Compound	Symmetry	Case	Method	Remark	Result	observed
Pd3Ag2	P4/mmm, No. 123	+2% biaxial strain in the (001) plane, other dimensions held	DFT-r2SCAN	-	density of states within about 0.2 eV of the Fermi level 0.795 states/eV per atom; energy relative to the unstrained cell 11.68 meV/atom; mean in-plane stress, positive in tension 5.401 GPa	-
WAlO4	Cmmm, No. 65	-0.75% uniaxial strain along [010]	DFT-HSE06	-	density of states within about 0.2 eV of the Fermi level 0.057 states/eV per atom; energy relative to the unstrained cell 0.693 meV/atom; uniaxial stress, positive in tension -2.968 GPa	-
La2Ir3GaSi4	P-4m2	-	v2-sregTM	-	density of states within about 0.2 eV of the Fermi level 0.633 states/eV per atom	-
MoPt7	P-6m2	-	HISS	-	density of states within about 0.2 eV of the Fermi level 0.796 states/eV per atom; shear modulus (Hill average) 69.51 GPa; Young's modulus (Hill average) 193.3 GPa; elastic constant C11 448.2 GPa; elastic constant C12 228.1 GPa; elastic constant C13 230.4 GPa	-
Nb3B4	Immm, No. 71	+3.6% uniaxial strain along [100]	DFT-r2SCAN	-	density of states within about 0.2 eV of the Fermi level 0.277 states/eV per atom; energy relative to the unstrained cell 19.95 meV/atom; uniaxial stress, positive in tension 16.71 GPa	-
CsInHgSe2	Cmme, No. 67	-	LDA+SOC	-	density of states within about 0.2 eV of the Fermi level 0.128 states/eV per atom	-
BaBi2	P21/m	-	BLYP	-	density of states within about 0.2 eV of the Fermi level 0.220 states/eV per atom	-
LaLuP2	P4/mmm, No. 123	-	DFT-PBEsol	-	density of states within about 0.2 eV of the Fermi level 0.111 states/eV per atom; shear modulus (Hill average) 54.46 GPa; Young's modulus (Hill average) 134.0 GPa; elastic constant C11 150.0 GPa; elastic constant C12 73.61 GPa; elastic constant C13 24.32 GPa	-
Hf5Si2N3	R-3m, No. 166	-	N12	-	density of states within about 0.2 eV of the Fermi level 0.311 states/eV per atom	-
W6InSn	Pm-3, No. 200	-	DFT (LDA)	-	density of states within about 0.2 eV of the Fermi level 0.547 states/eV per atom	-
FeMg6Ge2	P-62m	-4.5% biaxial strain in the (11-20) plane	DFT-HSE06	-	density of states within about 0.2 eV of the Fermi level 0.257 states/eV per atom; spin polarisation near the Fermi level -19.72 %; largest spin moment on one atom 3.055 μB	-
Hf2ZrSeTe5	P3m1	-	r²SCAN+rVV10	-	density of states within about 0.2 eV of the Fermi level 0.184 states/eV per atom	-
Ge2MnTe4	R-3m, No. 166	-	v2-sregTM	-	density of states within about 0.2 eV of the Fermi level 0.413 states/eV per atom; spin polarisation near the Fermi level 65.11 %; largest spin moment on one atom 3.602 μB	-
Mn5Ni	Amm2	+1% uniaxial strain along [010]	DFT-r2SCAN	-	density of states within about 0.2 eV of the Fermi level 1.258 states/eV per atom; energy relative to the unstrained cell 0.857 meV/atom; uniaxial stress, positive in tension 2.850 GPa	-
Li7Ag2	P-31m	-	DFT (LDA)	-	density of states within about 0.2 eV of the Fermi level 0.376 states/eV per atom; shear modulus (Hill average) 11.79 GPa; Young's modulus (Hill average) 31.75 GPa; elastic constant C11 60.87 GPa; elastic constant C12 28.46 GPa; elastic constant C13 17.91 GPa	-
SrMgAl3	I-4m2, No. 119	-	DFT-r2SCAN	-	density of states within about 0.2 eV of the Fermi level 0.254 states/eV per atom; shear modulus (Hill average) 41.16 GPa; Young's modulus (Hill average) 97.64 GPa; elastic constant C11 91.65 GPa; elastic constant C12 32.14 GPa; elastic constant C13 25.61 GPa	-
Zr2Pt3	Immm, No. 71	on the lattice of Nb2Pt3	DFT (LDA)	-	density of states within about 0.2 eV of the Fermi level 0.738 states/eV per atom	-
HfTiZr4Si4	P4/m, No. 83	-2% biaxial strain in the (001) plane	r²SCAN+SOC	-	density of states within about 0.2 eV of the Fermi level 0.861 states/eV per atom; energy relative to the unstrained cell 13.21 meV/atom; mean in-plane stress, positive in tension -5.897 GPa	-
MnSe2	R-3m, No. 166	on the lattice of MnS2	DFT (LDA)	-	density of states within about 0.2 eV of the Fermi level 0.653 states/eV per atom; spin polarisation near the Fermi level -33.86 %; largest spin moment on one atom 2.368 μB	unstrained MnSe2 (pyrite, Pa-3): ordered moment 5 μB (for Mn)
InSe	Pm-3m	on the lattice of InTe	MS0	-	density of states within about 0.2 eV of the Fermi level 0.547 states/eV per atom; mean Fermi velocity 6.188 10⁵ m/s	-
Ti3MoCo2Si3	Amm2	-	DFT-r2SCAN	-	density of states within about 0.2 eV of the Fermi level 0.542 states/eV per atom	-
Zr4NbN4	I4/m	-	vdW-DF-cx	-	density of states within about 0.2 eV of the Fermi level 0.356 states/eV per atom	-
Lu2AsSb	R-3m	on the lattice of Y2AsSb	revTPSS	-	density of states within about 0.2 eV of the Fermi level 0.142 states/eV per atom	-
CuSe	R3m, No. 160	-	rSCAN	-	density of states within about 0.2 eV of the Fermi level 0.774 states/eV per atom	-
Ta4V5	P-3m1, No. 164	-	DFT-PBEsol	-	density of states within about 0.2 eV of the Fermi level 1.621 states/eV per atom; shear modulus (Hill average) 48.47 GPa; Young's modulus (Hill average) 134.5 GPa; elastic constant C11 258.1 GPa; elastic constant C12 169.1 GPa; elastic constant C13 172.6 GPa	-
In2B3N4As	Imm2, No. 44	+3% biaxial strain in the (001) plane	DFT (LDA)	doubtful: the k-mesh, or the interpolation on it, may be too coarse	density of states within about 0.2 eV of the Fermi level 0.243 states/eV per atom	-
inverse Heusler Ti2FeGa	F-43m, No. 216	-1.2% uniaxial strain along [111]	TM	-	density of states within about 0.2 eV of the Fermi level 1.657 states/eV per atom; mean Fermi velocity 1.491 10⁵ m/s; energy relative to the unstrained cell 1.315 meV/atom; uniaxial stress, positive in tension -2.367 GPa	-
L12 PdCu3	Pm-3m	+0.75% uniaxial strain along [110]	OFR2	doubtful: the k-mesh, or the interpolation on it, may be too coarse	density of states within about 0.2 eV of the Fermi level 0.382 states/eV per atom; mean Fermi velocity 6.927 10⁵ m/s	-
B19 TiPd	Pmma, No. 51	-	WC	-	density of states within about 0.2 eV of the Fermi level 1.183 states/eV per atom; mean Fermi velocity 2.935 10⁵ m/s	-
Ca2IrZnC	P4/mmm, No. 123	-	DFT (LDA)	-	density of states within about 0.2 eV of the Fermi level 0.445 states/eV per atom	-
Ta2MoSe4Te2	P3m1	+4.5% biaxial strain in the (0001) plane, other dimensions held	MVS	-	density of states within about 0.2 eV of the Fermi level 0.685 states/eV per atom	-
ZnNiN	P4/mmm, No. 123	-	DFT-PBEsol	doubtful: the average over energy may be far from the value at the Fermi level itself, and can even change the other way	density of states within about 0.2 eV of the Fermi level 0.753 states/eV per atom	-